First-principles data

## ZnO(10-10)-supported Re_3 (clean surface, wurtzite phase), unreacted with the surface
rev-vdW-DF2 results
remark: the same calculation in r2SCAN+rVV10 missed its lab check; rests on an intact structure that is metastable against reacting with the surface; the flat form may be barely stable, or a saddle
energy of the heaped or upright form less the flat-lying form: -0.17 eV

## C-type yttrium sesquioxide, fluorine-for-oxygen substitution complexed with a silicon-for-yttrium substitution, charge -2, C1 symmetry, local vibrational mode: the highest of 2 found about its light atoms, mainly a stretch of O-Si
RPBE at r²SCAN's lattice results
remark: its lab check passed, but had no case like this; the structure may be metastable in r2SCAN
harmonic wavenumber: 651 cm-1

## polar Pca2_1 Hf0.5Zr0.5O2(001) slab between the (110) faces of two tungsten electrodes shorted together, 8 cation planes thick, ordered alloy, bcc W strained to fit the film, abrupt single-domain model, polarization counted from cubic fluorite, with Pt in place of the metal of the electrode's first plane at its top interface, polarized away from the top interface
r²SCAN+rVV10 results
remark: not checked against measurements; an electrode reconstructed
shift of the top interface's electron barrier from the unmodified interface's: 0.70 eV

## hexagonal La2O3 with a bare (0001) surface, C atom (bonded to 3 H and Si; one of 2 alike) of intact adsorbed SiMe2(NMe2)2, coverage 0.83 per nm²
HSE06 ΔSCF on r²SCAN+rVV10 geometries results
remark: its lab check passed, but had no case like this; a little less sure, as it converged slowly
core-level C 1s binding energy (from the vacuum level of the adsorbate-free surface, calibrated to one measured line): 288.20 eV

## breakdown of C2H5 already adsorbed on Al/Ru-terminated RuAl(110) into CH3* and CH2*
harmonic transition-state theory on RPBE//rev-vdW-DF2 results
log10 of the forward rate constant in s⁻¹ (200 °C): 2.2
log10 of the forward rate constant in s⁻¹ (300 °C): 4.2
log10 of the forward rate constant in s⁻¹ (400 °C): 5.6
log10 of the backward rate constant in s⁻¹ (300 °C, per site at unit coverages): 4.4

## otherwise clean Si0.5Ge0.5(001)-2×1, strained to the lattice of Si (−2.0%), reaction SiHCl* → SiCl* + H* (decomposition of an adsorbed fragment; the group's H moves to a surface Ge atom that is bonded to its site) bridging neighbouring atoms of two dimers in one row (Si and Si), 2.36 nm² cell
transition-state theory on RPBE//r²SCAN+rVV10 results
remark: r2SCAN+rVV10 missed its lab check on barriers; one random arrangement of the alloy; the reference surface relaxed to a lower form
log10 of the rate constant of crossing the barrier in s⁻¹ (400 °C): 7.2
log10 of the rate constant of crossing the barrier in s⁻¹ (600 °C): 8.6
log10 of the rate constant of crossing the barrier in s⁻¹ (800 °C): 9.5
log10 of the rate constant of crossing the barrier in s⁻¹ (1000 °C): 10.1

## freestanding Hf0.5Zr0.5O2 membrane with (211) faces and 5 cation layers, derived from the antipolar orthorhombic Pbca polymorph, indexed on a 10.0 × 5.2 × 5.1 Å cell, Hf and Zr in alternate planes, at -3% biaxial strain, bare
PBEsol on r²SCAN+rVV10 geometries results
remark: not checked against measurements
surface energy (mean of both faces, relative to the equally strained crystal): 1.07 J/m2
energy relative to the bulk monoclinic (P21/c) phase without strain: 399.5 meV per cation
energy of the equally strained crystal that it was cut from relative to the bulk monoclinic (P21/c) phase without strain: 116.7 meV per cation
magnitude of the difference between its faces' vacuum levels: 0.61 eV

## amorphous In-Ga-Zn-O (In:Ga:Zn = 1:1:4), O atom (bonded to 2 In and 2 Zn; 3.10 Å from the defect) at an O vacancy (charge 0; the missing O was bonded to 1 Ga and 2 Zn; nearest metals Ga at 1.5 Å, Zn at 1.7 Å, Zn at 2.2 Å, Zn at 3.1 Å and Zn at 3.2 Å)
r2SCAN results
remark: not checked against measurements; a learned potential made the glass; with the core hole its sign may differ
initial-state O 1s binding-energy shift (relative to its element's mean in the defect-free film): 0.29 eV
initial-state O 1s binding-energy shift (relative to the same atom without the defect): 0.24 eV